First-principles data

gaseous AuCl(NH3)⁺ (doublet, cation of: amminechlorogold) was studied in ωB97X-D3(BJ), where its zero-point energy equals 1.079 eV, its ω_min (harmonic) equals 72 cm⁻¹ and its ω_max (harmonic) equals 3586 cm⁻¹.